Simulation summary

## amorphous oxide with a metal composition of In:Ga:Zn = 4:1:1, O atom (bonded to 1 In and 2 Zn; 2.96 Å from the defect) at an O vacancy holding one H (charge -1; as H on metal; the missing O was bonded to 3 In and 1 Zn; nearest metals In at 1.9 Å, Zn at 2.2 Å, In at 2.3 Å, In at 2.5 Å and Ga at 3.2 Å)
HSE06 on r2SCAN geometries results
remark: such values missed their lab check; a learned potential made the glass; it may ionize in a larger cell; metals trap two of the electrons, and in HSE06 such forms are almost never as stable as charge +1
¹⁷O quadrupolar coupling constant C_Q: 4.78 MHz

## reaction HfHCpCl2* → HfCpCl2* + H* on Hf/N-terminated HfN(100)
optB88-vdW//rev-vdW-DF2 results
remark: the same calculation in rev-vdW-DF2 missed its lab check
energy barrier for the surface reaction from the adsorbed initial state: 1.02 eV

## SiH3N(CH3)2 adsorbed on Co/Si-terminated CoSi(100) precovered with 0.6 iPr-dad per nm², 1.56 nm² cell, iPr-dad: 1,4-diisopropyl-1,4-diazabutadiene
r2SCAN+rVV10//rev-vdW-DF2 results
remark: the same calculation in rev-vdW-DF2 missed its lab check on clean surfaces; it may split as it lands; the slab's lower magnetic state isn't used
adsorption energy ΔE_ads (exothermic negative): -2.30 eV

## a-InZnO (In:Zn = 1:2), O atom (bonded to 1 In and 3 Zn; 3.60 Å from the defect) at an O vacancy with one H 4.2 Å away (charge -1; as H on metal; the missing O was bonded to 2 In and 2 Zn; the metals nearest to the vacant site are In at 1.6 Å, Zn at 2.0 Å, Zn at 2.5 Å, In at 3.1 Å and Zn at 3.3 Å)
r2SCAN meta-GGA results
remark: such values missed their lab check; a learned potential made the glass; it may ionize in a larger cell; metals trap two of the electrons, and in HSE06 such forms are almost never as stable as charge +1; the sign means little, as η is near 1
¹⁷O quadrupolar coupling constant C_Q: 2.58 MHz
electric field gradient asymmetry parameter: 0.97

## amorphous In-Ga oxide (In:Ga = 1:5), O atom (bonded to 3 Ga; 2.55 Å from the defect) at interstitial H (charge -1; as a hydroxyl; nearest metals Ga at 2.5 Å, Ga at 2.6 Å, Ga at 2.8 Å, Ga at 3.0 Å and Ga at 3.2 Å)
HSE06 on r2SCAN geometries results
remark: such values missed their lab check; a learned potential made the glass; metals trap two of the electrons, and in HSE06 such forms are almost never as stable as charge +1; includes a lasting rearrangement of the glass
¹⁷O quadrupolar coupling constant C_Q: 5.65 MHz

## elementary step Al(C2H5)3(ads) + CuI(ads) → Al(C2H5)3I(ads) + Cu(ads) on θ-CuAl2(101) (Al/Cu termination)
optB88-vdW//rev-vdW-DF2 results
remark: this method puts whole depositions too far uphill
ΔE of reaction with adsorbates at infinite separation: 0.23 eV

## bare Al(111), C atom (in C4H10AlO; bonded to 3 H and C; one of 2 alike) of the adsorbed product of the step AlMe2(OiPr) → AlMe(OiPr)* + Me*, coverage 0.91 per nm²
PBEsol ΔSCF on r2SCAN+rVV10 geometries results
remark: its lab check passed, but had no case like this; the product may have lower forms; the hole is probably overscreened in this small cell
C 1s binding energy (referenced to the Fermi level, calibrated to one measured line): 285.46 eV

## amorphous oxide with a metal composition of In:Ga:Zn = 2:1:1, O atom (bonded to 3 In and 1 Zn; 3.01 Å from the defect) at interstitial H (charge -1; as H on metal; nearest metals In at 1.8 Å, In at 1.9 Å, Zn at 2.7 Å, Zn at 3.0 Å and In at 3.2 Å)
r2SCAN meta-GGA results
remark: such values missed their lab check; a learned potential made the glass; usually not the lowest form at this charge
¹⁷O quadrupolar coupling constant C_Q: -2.61 MHz
electric field gradient asymmetry parameter: 0.65

## hexagonal SiC (P63mc), interstitial He at the Si core of the vacancy-type Frank partial dislocation, 4H polytype, Burgers vector 1/4[0001], line along ⟨11-20⟩, fault plane (0001), lowest core structure found, one defect per 12.3 Å of line
HSE06 on r2SCAN geometries results
remark: the same calculation in r2SCAN missed its lab check in Si; the clean core has a lower form, which was corrected for
dislocation binding energy of the defect with charge 0, positive if attractive: 1.38 eV

## wurtzite GaN (P63mc), Hg on Ga's site, charge 0, spin 1/2, about Cs symmetry, nucleus: Ga with 4 N at 1.92 to 1.96 Å, 5.18 Å from the atom with the most spin, mean of 2 alike
r2SCAN on HSE06 geometries results
remark: the isotropic part lacks core polarization; in a test radical the isotropic part was over 25% off the all-electron value
isotropic hf interaction constant a of ⁶⁹Ga: -15.3 MHz
anisotropic part (A∥ − a_iso)/2 of the ⁶⁹Ga hyperfine interaction: 2.24 MHz

## amorphous InGaZnO4 with 6.9 OH per nm², band of the antisymmetric W-F stretch of F bonded to W (the higher in wavenumber of 2 such; 2 modes per cell) at the reacting site after the step O-WF5* + H2O → O-WF4(OH)* + HF (earlier: WF6 binds at O-H and loses F as HF), 1.2 nm² cell
rev-vdW-DF2 results
remark: one small patch, and a learned potential made the glass; the product may have lower forms
mean length of the bonds involved in the stretch: 1.925 Å

## Ce-substituted In2O3 (Ia-3, 6.25% of the In sublattice, dopant concentration 1.9×10²¹ cm⁻³), periodic array of neutral dopants, site beside 6 O, at the undoped r2SCAN lattice, site symmetry 2, no spin-orbit coupling
HSE06 on r2SCAN geometries results
remark: not checked against measurements
calculated host bandgap before doping: 2.587 eV

## bond scission in CH2OH* yielding HCHO* + H* on Si-terminated HfSi(210) (axes chosen so that b < c < a)
r2SCAN+rVV10//rev-vdW-DF2 results
remark: not checked against measurements
ΔE of reaction with adsorbates at infinite separation: -0.76 eV

## pre-reaction complex of the gas-phase ligand exchange Ga(C2H5)(CH3)2 + Al(CH3)3 → Ga(CH3)3 + Al(C2H5)(CH3)2, singlet
r2SCAN-D4//ωB97X-D3(BJ) results
remark: not checked against measurements
enthalpy minus the summed enthalpies of the isolated reactants, all at 298 K: -71.4 kJ/mol

## the gas-phase insertion TaBr5 + SiHCl → Ta(SiHBrCl)Br4
PW6B95-D3(BJ)//ωB97X-D3(BJ) results
remark: the same calculation in ωB97M-V missed its lab check on transition metals' reaction enthalpies; the bond is only partly broken in the product
enthalpy change from reactants to products at 298 K: -186.2 kJ/mol

## GeH4 oxidative addition at Rh(Me-amd)(CO)2 forming RhH(Me-amd)(GeH3)(CO)2 in the gas phase, Me-amd: N,N'-dimethylacetamidinate
transition-state theory with Eckart tunneling on ωB97M-V//ωB97X-D3(BJ) results
remark: this method missed its lab check on rates; may be far slower at low pressure
log10 of the bimolecular rate constant in cm³/(molecule·s) at 100 °C (high-pressure limit): -19.6
log10 of the bimolecular rate constant in cm³/(molecule·s) at 200 °C (high-pressure limit): -18.3
log10 of the bimolecular rate constant in cm³/(molecule·s) at 300 °C (high-pressure limit): -17.5
log10 of the bimolecular rate constant in cm³/(molecule·s) at 400 °C (high-pressure limit): -16.9

## monoclinic ZrO2 (P21/c), Al on Zr's site next to interstitial H, charge -1, spin 1/2, about C1 symmetry, nucleus: O with 4 Zr at 2.16 to 2.28 Å, 2.18 Å from the atom with the most spin
HSE06 hybrid DFT results
remark: this charge is never the stable one
principal component of A(¹⁷O) with the smallest absolute value: 5.93 MHz
intermediate-magnitude principal value of the ¹⁷O hyperfine tensor: 8.09 MHz
¹⁷O principal hyperfine coupling constant (largest in magnitude): -11.5 MHz
A_iso^core(¹⁷O): 3.02 MHz

## Si(100)-(2×1), with one H on each dimer atom, band of the rock of CH2 bonded to C and N (mixed with the rock of CH3 bonded to C; 6 modes per cell) at the reacting site after the step Si-H* + Hf(NEt2)4 → Si-Hf(NEt2)3* + HNEt2, 1.2 nm² cell
DFT (PBEsol) results
remark: the product may have lower forms
harmonic band position averaged over modes with intensities as weights: 759 cm-1

## zinc-blende GaAs, (N(As)–Si(As)) defect complex, charge -1, Cs symmetry, local vibrational mode: the 2nd highest of 6
HSE06 at r2SCAN's lattice results
harmonic frequency calculated in the 64-atom host supercell with one k-point: 456 cm-1

## bare TiN(100) surface, ordered monolayer of the alkyne C20H38 (R-C≡CH → RCC* + ½ H2, R = octadecyl), 3.74 molecules per nm², 1 per cell
optB88-vdW on rev-vdW-DF2 geometries results
remark: not checked against measurements; noisy by about 0.05 eV
work function Φ of the uncoated substrate: 3.21 eV

## wurtzite GaN alloyed with Be and Ge at 12.5% and 12.5% of the cation sites, respectively, stress-free, one quasi-random Ga36Be6Ge6N48 cell
r2SCAN+rVV10 results
remark: not checked against measurements
longitudinal bulk acoustic wave velocity along the c axis, open circuit: 8.25 km s⁻¹

## hydroxylated wurtzite ZnO(0001), with 5.6 bridging OH per nm², O atom (in C4H10AlO; bonded to C and Al, and to Zn of the surface) of the adsorbed product of the step O-H* + AlMe2(OiPr) → O-AlMe(OiPr)* + CH4, coverage 0.92 per nm²
HSE06 ΔSCF on r2SCAN+rVV10 geometries results
remark: not checked against measurements; the slab has an unscreened polarization field; the product may have lower forms
ΔBE(O 1s) vs. O bonded to C and Al in AlMe2(OiPr)(g): -2.05 eV

## reaction Al(N(CH3)2)2(Me-amd)* → Al(N(CH3)2)(Me-amd)* + N(CH3)2* on Al/Cu-terminated η2-CuAl(001) (axes b < c < a), Me-amd: N,N'-dimethylacetamidinate
RPBE//rev-vdW-DF2 results
remark: the barrier may be too low, as DFT didn't follow the whole path
energy barrier for the surface reaction from the adsorbed initial state: 0.88 eV
saddle-point energy with respect to the gaseous reactant: 0.00 eV

## Sb/Nb(110), single adatom at a close-packed step
transition-state theory on RPBE with PBEsol's prefactor results
remark: the same calculation in r2SCAN+rVV10 missed its lab check on barriers; the slab's magnetism may be an artefact
hopping rate per path for step descent at 25 °C: 7.1e-05 s⁻¹
hopping rate per path for step descent at 100 °C: 0.14 s⁻¹
hopping rate per path for step descent at 250 °C: 840 s⁻¹
hopping rate per path for step descent at 400 °C: 100000 s⁻¹

## an extra Ge atom in amorphous TiSi, relaxed from the largest voids, mean over sites
r2SCAN meta-GGA results
remark: a learned potential made the glass
q_Bader(Ge) at the lowest-barrier saddle point: -0.85 e
Bader volume of Ge at the saddle point of the lowest-barrier hop: 19.1 Å3
magnetic moment of Ge at the saddle point of the jump with the lowest migration barrier: 0 Bohr magnetons
NN distance of Ge (saddle point, lowest-barrier hop): 2.39 Å

## a shorted capacitor of wurtzite ZnO (0001) between Ti(0001) electrodes, 8 cation planes thick, hcp Ti strained to fit the film, single domain
r2SCAN+rVV10 results
remark: not checked against measurements; an electrode reconstructed; an interface reacted
relative change in out-of-plane lattice spacing from bulk to film center at the same in-plane lattice: 0.2 %

## HfO2 (Pca21), In on Hf's site, net spin 2 μB at charge +1 and 1 μB at charge 0
HSE06 hybrid DFT results
remark: the same atoms are lower as another defect; from an extrapolated curve; such values missed their lab check
relaxation energy in charge state +1, from the equilibrium geometry of charge state 0: 1.01 eV
HR factor, q = +1, starting at the q = 0 geometry: 31

## water-induced In–As bond scission in aqueous In(OH)2(H2O)-AsH2 (a molecular model of InAs), 4 further explicit waters, in pure water, hydrolysis
LC-ωPBE-D3(BJ)/SMD//B3LYP-D4 results
remark: this method missed its lab check; includes the metal's uptake of water; the metal may hold too few waters
ΔG(separated reactants → reactant complex) at 25 °C: -9.8 kJ/mol
Gibbs energy at 25 °C of the hydrogen-transfer transition state TS1 with respect to the infinitely separated reactants: 73.6 kJ/mol
relative Gibbs free energy of the intermediate at 25 °C (bond not yet cleaved, nothing new on the metal centre apart from water, separated reactants = 0): 28.4 kJ/mol
relative Gibbs energy of the post-reaction complex (25 °C, separated reactants as zero): 35.0 kJ/mol

## trigonal W2C (P-31m), F hopping between interstitial positions
r2SCAN+rVV10 on rescaled r2SCAN geometries results
remark: not checked against measurements; reaching this path from the most stable site may cost more
diffusion barrier in the (001) plane without zero-point correction: 1.34 eV
ZPE-corrected (001) in-plane migration barrier (ZPE from r2SCAN): 1.35 eV

## palladium atom replacing molybdenum in a free-standing 2H-MoS2 monolayer
rev-vdW-DF2 results
remark: such values missed their lab check
E(+1/0) - E_VBM: 0.26 eV

## a-GaZnO (Ga:Zn = 5:1), O atom (bonded to 3 Ga; 2.89 Å from the defect) (the lower in coupling of 2 such) at interstitial H (charge -1; as a hydroxyl; nearest metals Ga at 2.3 Å, Zn at 2.4 Å, Ga at 2.6 Å, Ga at 3.1 Å and Zn at 3.2 Å)
HSE06 on r2SCAN geometries results
remark: such values missed their lab check; a learned potential made the glass; metals trap two of the electrons
¹⁷O quadrupolar coupling constant C_Q: 5.71 MHz

## hafnon (HfSiO4), (Ti(Hf)–v(O)) defect complex, in its lowest form at each charge
r2SCAN meta-GGA results
remark: not checked against measurements
lowest principal elastic dipole moment at charge 0 (positive sign: defect expands the lattice): -16.9 eV
second-largest principal component of the elastic dipole tensor for charge state 0 (positive if the defect expands the lattice): -12.3 eV
highest principal component of the elastic dipole tensor, P_max (charge state 0, positive for expansion of the host): -12.1 eV